formula; space group; case; method; result
nickel chloride; P63mc, #186; -; PBEsol+DMFT; "maximum long-time d-shell magnetic moment in the paramagnetic phase 1.870 Bohr magnetons; highest instantaneous on-site magnetic moment of the d electrons 1.905 Bohr magnetons"
inverse Heusler GaCoMn2; -; Zn incorporated on the Mn sublattice (ZnMn) (next to 4 Co and 4 Mn), 1 in every 16 substituted; PBEsol+DMFT; "maximum long-time d-shell magnetic moment in the paramagnetic phase 2.641 Bohr magnetons; highest instantaneous on-site magnetic moment of the d electrons 3.021 Bohr magnetons"
lanthanum tantalate; Cmc21, #36; Rh incorporated on the Ta sublattice (RhTa), 12.5% Rh substitution; PBEsol+DMFT; "maximum long-time d-shell magnetic moment in the paramagnetic phase 1.234 Bohr magnetons; highest instantaneous on-site magnetic moment of the d electrons 1.760 Bohr magnetons"
NiAs-type cobalt monoantimonide (11-20) surface; -; film 7.6 angstroms in thickness; PBEsol+DMFT; "maximum long-time d-shell magnetic moment in the paramagnetic phase 0.490 Bohr magnetons; highest instantaneous on-site magnetic moment of the d electrons 1.444 Bohr magnetons; m*/m_band 1.567"
MgZr3Co3Ru; Cm; -; PBEsol+DMFT; "maximum long-time d-shell magnetic moment in the paramagnetic phase 0.484 Bohr magnetons; highest instantaneous on-site magnetic moment of the d electrons 1.493 Bohr magnetons; m*/m_band 1.646"
NiPtBi2O8; P2/m; Sn substituting for Bi, 1 in 4; PBEsol+DMFT; "maximum long-time d-shell magnetic moment in the paramagnetic phase 1.476 Bohr magnetons; highest instantaneous on-site magnetic moment of the d electrons 1.673 Bohr magnetons"
SnNi5As2 (001) surface; Immm, #71; film 11.1 angstroms in thickness; PBEsol+DMFT; "maximum long-time d-shell magnetic moment in the paramagnetic phase 0.072 Bohr magnetons; highest instantaneous on-site magnetic moment of the d electrons 0.995 Bohr magnetons; m*/m_band 1.359"
CuNaK2F6; Fm-3m, #225; -; PBEsol+DMFT; "maximum long-time d-shell magnetic moment in the paramagnetic phase 1.789 Bohr magnetons; highest instantaneous on-site magnetic moment of the d electrons 1.838 Bohr magnetons"